Compound & Space group & Theory & Mean atomic volume [Å³/atom] \\
\hline
InB5N6 & P-62m & rev-vdW-DF2 & 10.0 \\